transition-state theory on optB88-vdW//r²SCAN+rVV10 predicts that (3-aminopropyl)triethoxysilane adsorbed on amorphous SiO₂ with 4.1 OH per 100 Å² of surface (supercell area 1.45 nm², p_gas = 10 Pa) (remark: not checked against measurements; one patch of a glass that a learned potential made; the slab has a lower form) has a log10 of the equilibrium fractional coverage by the intact molecule, ignoring reactions (250 °C) of 0.0.